Formula & Space group & System & Theory & Remark & Result \\
\hline
α-quartz SiO$_2$ & P3$_2$21, #154 & Mg substitutional on Si paired with a Sn substitutional on Si & HSE06 & the host may rearrange around Mg_Si–Sn_Si(0); the host may rearrange around Mg_Si(0) & binding energy (positive if they attract) (Mg_Si(0) + Sn_Si(0) → Mg_Si–Sn_Si(0)) 1.44 eV \\
ZnBeSe$_2$ (3 0 -1) & Cm, #8 & Se-terminated, with Zn$_2$Be$_2$Se$_3$ beneath, from the bulk band edges & r2SCAN & - & electron affinity 2.9 eV \\